Simulation summary

Formula	Space group	Case	Theory	Vacuum work function [eV]
orthorhombic LiLaGe$_2$	Pnma	(001) face, 21.5 Å thin film	PBEsol	3.49
tetragonal Mg$_4$ZrAg$_5$	P4/mmm	(110) face, 6.8 Å thin film	PBEsol	3.96